Compound  Space group  Method  Main peak position of the TDDFT energy-loss function [eV]
Mo4C2H  Fd-3m  time-dependent r2SCAN  25.6